* (100)-oriented zircon thorium orthogermanate surface, slab thickness = 10.9 Å: HSE06+D3(BJ) ionization energy 8.1 eV
* (110)-oriented zinc-blende magnesium selenide surface, slab thickness = 6.3 Å: r2SCAN ionization energy 6.1 eV
* (100)-oriented GaB₂N₃ surface in Imm2, slab thickness = 5.4 Å: rSCAN ionization energy 6.1 eV
* InS in P63/mmc, sheet, 2 layers: PBE+D3 ionization energy 6.0 eV
* (010)-oriented NbTaO₅ surface in P2₁/m, slab thickness = 9.6 Å: r2SCAN+D3(BJ)-ATM ionization energy 6.4 eV
* (001)-oriented γ-lithium aluminium oxide surface, slab thickness = 9.4 Å: HSE06@PBE ionization energy 7.7 eV
* (110)-oriented KCsS surface in F4̄3m, slab thickness = 5.5 Å: RPBE ionization energy 2.3 eV
* GeBi₂Te₄ in R3̄m, two-dimensional crystal, 1L: HSE06 ionization energy 5.6 eV
* (001)-oriented B1 lead monotelluride surface, slab thickness = 12.9 Å: PBE ionization energy 4.8 eV [expt.: PbTe (Fm-3m): ionisation energy 5 eV (photoemission threshold)]
* (112̄0)-oriented Li₄SrCTe surface in R3m, slab thickness = 6.4 Å: PBEsol (remark: doubtful: the cells may differ in a second way, such as a distortion that only some of them made, so their differences needn't come from the stated change) ionization energy 3.0 eV
* cesium hexachlorotellurate(IV) (Cs₂TeCl₆) in Fm3̄m, (111) slab, slab thickness = 17.4 Å: rSCAN ionization energy 6.2 eV
* plumbous bromide (PbBr₂) in R3̄m, two-dimensional crystal, 1L: r2SCAN+rVV10 ionization energy 7.3 eV
* (001)-oriented TiGe₂O₆ surface in C2, slab thickness = 5.9 Å: PBE ionization energy 7.8 eV
* rubidium fluorosulfite (RbSO₂F) in P2₁/m, (001) slab, slab thickness = 6.8 Å: PBE0@PBE ionization energy 7.8 eV
* GST-124 (GeSb₂Te₄) in R3m, two-dimensional crystal, 1L: rev-vdW-DF2 (remark: doubtful) ionization energy 5.3 eV
* (112̄0)-oriented Ga₅As₄Sb surface in R3m, slab thickness = 8.3 Å: PBE ionization energy 4.8 eV
* NiO₈ICl in R3, two-dimensional crystal, 2 monolayers: rVV10 (remark: doubtful) ionization energy 8.2 eV
* Sn₂SSe₃ in P2₁/m, two-dimensional crystal, 1L: PBEsol+D3(BJ) (remark: doubtful) ionization energy 6.2 eV
* (100)-oriented Cd₅S₄Se surface in Imm2, slab thickness = 4.2 Å: PBEsol ionization energy 5.9 eV
* chalcopyrite CuGaSe2 in I-42d, (110) surface, 7.9 Å film: r2SCAN ionization energy 5.3 eV
* Pd3P2S8 in P-3m1, sheet, 2 layers: r2SCAN ionization energy 6.6 eV
* lithium metahafnate (Li₂HfO₃) in C2/m, (100) slab, slab thickness = 14.0 Å: HSE06@PBE ionization energy 7.2 eV
* (101̄0)-oriented Ge₃Si surface in P6₃mc, slab thickness 13.9 Å, H-passivated: PW91 ionization energy 4.4 eV
* (100)-oriented In₃P₂As surface in Imm2, slab thickness = 4.2 Å: r2SCAN ionization energy 5.5 eV
* 2H-stannic sulfide, two-dimensional crystal, 5 monolayers: PBE0@PBE ionization energy 7.6 eV [expt.: SnS2 (P-3m1): ionisation energy 6.54 eV]
* TiSn2S4Se2 in C2/m, sheet, 1 layer: PBE+D3(BJ) ionization energy 5.8 eV
* (112̄0)-oriented SiGe surface in R3̄m, slab thickness 7.9 Å, H-passivated: PBE ionization energy 4.6 eV
* (112̄0)-oriented NaCsCl₂ surface in R3̄m, slab thickness = 11.1 Å: PBEsol+D3(BJ) ionization energy 5.6 eV
* K2PtS2 in Immm, (010) surface, 10.3 Å film: PBE ionization energy 4.0 eV
* (112̄0)-oriented Sn₂GeSeTe₂ surface in P3m1, slab thickness = 6.5 Å: WC ionization energy 4.7 eV
* (112̄0)-oriented Si₃Ge₂Sn surface in P3m1, slab thickness 8.1 Å, H-passivated: PBE ionization energy 4.6 eV
* hafnium(IV) oxide (HfO₂) in Pbca, (001) slab, slab thickness = 10.1 Å: r2SCAN ionization energy 7.5 eV